DFT results

Compound	Symmetry	Functional	Remark	Magnetization M [μB/atom]
TiTaO₄	Pc	r²SCAN+U	the magnetic order is undecided	0.17